Simulation summary

At the GGA-PBEsol level, a neutral Ag-on-Te antisite (next to 4 Ag and 2 Sb) in Ag3SbTe4 (space group C2/m) (24-atom cell) shows a density of states within about 0.4 eV of the Fermi level of 0.416 states/eV per atom.

At the r²SCAN+rVV10 level, FeBiO4 (space group Cmmm) shows a density of states within about 0.4 eV of the Fermi level of 0.128 states/eV per atom, a spin polarisation near the Fermi level of 66.50 % and a largest spin moment on one atom of 4.045 μB.